First-principles data

WMo2VS8 (P3m1), Br substituting for S (site 4 of 8), 1 in 24 / DFT-LDA / DOS near EF (about ±0.4 eV): 0.196 states/eV per atom / net spin magnetisation per cell: 0.001 μB / highest spin magnetic moment among all atomic sites: 0.000 μB
MgZr₃Ni₈ (Cm), neutral Ni monovacancy (site 4 of 4), periodic cell with 36 atoms / BEEF-vdW / DOS near EF (about ±0.4 eV): 0.841 states/eV per atom
Pd₃Ag₂Al (C2/m), neutral Ag monovacancy (site 3 of 3), periodic cell with 36 atoms / TM / DOS near EF (about ±0.4 eV): 0.278 states/eV per atom
CoAg₄Al₃ (R3m), neutral Al-on-Ag antisite (site 1 of 4), periodic cell with 32 atoms / r2SCAN meta-GGA / DOS near EF (about ±0.4 eV): 0.375 states/eV per atom / near-EF spin polarization: -18.13 % / highest spin magnetic moment among all atomic sites: 1.030 μB
PdIn (P6/mmm), Cd substituting for In (site 2 of 2), 1 in 18 / r2SCAN meta-GGA / DOS near EF (about ±0.4 eV): 0.380 states/eV per atom
CoPt₂Al₄ (R-3m), neutral interstitial Al, periodic cell with 28 atoms / r2SCAN meta-GGA / DOS near EF (about ±0.4 eV): 0.256 states/eV per atom / near-EF spin polarization: 26.70 % / net spin magnetisation per cell: 2.748 μB / highest spin magnetic moment among all atomic sites: 1.225 μB
La₄InCl₅ (C2/m), neutral La monovacancy (next to 4 Cl and 2 In), periodic cell with 30 atoms / TM / DOS near EF (about ±0.4 eV): 0.485 states/eV per atom
Ca₃Pt₈In (R3m), Cd at the In position, 1 in every 4 substituted / r2SCAN meta-GGA / DOS near EF (about ±0.4 eV): 0.450 states/eV per atom